Compound, Space group, System, Method, Remark, Result
α-cristobalite SiO2(101) slab bearing 4.9 single silanols (≡Si-OH) per square nanometer of surface, -, "band of the O-H stretch of OH bonded to Hf and Si (one mode per cell) at the reacting site after the step O-HfCl(OH)2* + H2O → O-Hf(OH)3* + HCl (earlier: HfCl4 binds at O-H and loses Cl as HCl, then H2O replaces the grafted group's Cl with OH, releasing HCl (twice)), 1.6 nm² cell", r²SCAN+rVV10, such values missed their lab check in r2SCAN+rVV10; the product may have lower forms, harmonic wavenumber 3692 cm-1; anharmonic wavenumber (Morse estimate) 3501 cm-1; harmonic wavenumber with D in place of H 2688 cm-1
zinc-blende ZnSe, F-43m, "interstitial H, charge +1, atom: Se with 1 H at 1.48 Å and 3 Zn at 2.53 Å, 1.5 Å from the defect", r²SCAN, -, Bader charge of Se (ground state) -0.30 e; change in the Bader charge of Se (from the perfect crystal) 0.50 e